{"formula": "Au2InPd2Sb", "sg": "P-4m2", "xc": "PET-OMAD-S (machine-learned potential)", "V/N [A^3/atom]": 20}